First-principles data

As4Se2S3 [C2/c]; HSEsol; onset of strong absorption (10 per μm) 2.151 eV; reflectance at 589 nm 33.82 %; refractive index at 589 nm 3.744; refractive index at 193 nm 2.036; extinction coefficient at 193 nm 1.854
NaScAs2O7 [C2], (001)-plane biaxial strain: +1%; r2SCAN; energy relative to the unstrained cell 0.898 meV/atom; mean in-plane stress, positive in tension 1.278 GPa
RhTeBr [P3m1]; BEEF-vdW; calculated smallest direct gap 1.303 eV
PbHg2S3 [P3m1]; GLLB-SC; mean electron mass 0.19 electron masses
NaSbV4O12 [P-1], +3% biaxial strain in the (001) plane, other dimensions held; PBEsol; mean distance to the nearest neighbour 1.778 Å; shortest distance from Sb to its first shell of neighbours 2.203 Å; longest distance from Sb to its first shell of neighbours 2.324 Å
Al13C2 [R-3m]; HSE06; calculated band gap 0.00 eV
NiCrF5 [C2/c]; r2SCAN (remark: doubtful); mean electron mass 4.15 electron masses
HfPtS3Te [P3m1], uniaxially strained by +3% along [0001]; HSE12s (remark: doubtful: the result may have an error that comes from the set-up or the analysis); reflectance at 589 nm 43.44 %; refractive index at 589 nm 4.309; extinction coefficient at 589 nm 1.512
Cs2Li4ReO6 [P-3m1]; HSE06; volume 13.2 Å³ per atom
CoNiGeSi [Pm], (001)-plane biaxial strain: +1%; LDA; density of states within about 0.2 eV of the Fermi level 0.353 states/eV per atom
Nb6Cu7 [R-3m]; HSE06 (remark: without LO-TO splitting); top optical phonon 303 cm⁻¹
Hf3TaBi2As2 [P3m1]; PBEsol (remark: without LO-TO splitting); top optical phonon 268 cm⁻¹
SnS2 [R-3m]; r2SCAN+D3(BJ); calculated smallest direct gap 1.602 eV [measured: SnS2 (CdI2 type (C6), P-3m1): smallest direct gap 2.88 eV (direct transition, optical absorption)]
VMo2Si3C6 [P3m1]; SevenNet-0 (machine-learned potential); volume 11.3 Å³ per atom
UNi6Ge6 [P6/mmm]; HSE06 (remark: doubtful); volume 13.8 Å³ per atom
Sc4SbTe4 [I4/m], in the Sc4AsTe4 lattice; vdW-DF-C09; density of states within about 0.2 eV of the Fermi level 0.333 states/eV per atom
BaAl4S7 [C2/c]; r2SCAN; mean distance from the S site to its first shell of neighbours 2.254 Å
Ba2CuInO3S [P4/nmm], +1.5% shear strain between [110] and [001]; PBEsol (remark: doubtful: the cells may differ in a second way, such as a distortion that only some of them made, so their differences needn't come from the stated change); energy relative to the unstrained cell 0.457 meV/atom
CoNi [C2/m]; SCAN (remark: doubtful: it includes the strain energy of another functional's geometry); energy of formation -0.01 eV per atom
Ti3S2Te4 [P3m1]; r2SCAN+D3(BJ); energy of formation -1.08 eV per atom
MnTe2 [Cmce], -1.6% biaxial strain in the (001) plane; rev-vdW-DF2; energy relative to the unstrained cell 2.259 meV/atom; mean in-plane stress, positive in tension -0.856 GPa
ZnGa2AsPO7 [R3]; r2SCAN; volume 13.5 Å³ per atom
Au3InSn2 [P6/mmm]; PBEsol; volume 23.5 Å³ per atom
MgSn2Sb2 [R-3m]; OFR2; calculated band gap 0.00 eV